| Compound | Method | Shortest distance across [Å] | Interface dipole [eV] |
|---|---|---|---|
| orthorhombic Cu2ZnSiS4 (110) with a tetragonal IrO2 (110) overlayer | r2SCAN+rVV10 | 1.91 | 1.07 |
| monoclinic Y2SiO5 (20-1) with a tetragonal Sn (101) overlayer | r2SCAN+rVV10 | 2.10 | 1.02 |
| cubic Gd2O3 (110) with a hexagonal MgB2 (10-11) overlayer | r2SCAN+rVV10 | 1.47 | 2.01 |
| cubic SrTiO3 (100) with a cubic TiC (100) overlayer | r2SCAN+rVV10 | 2.04 | 0.264 |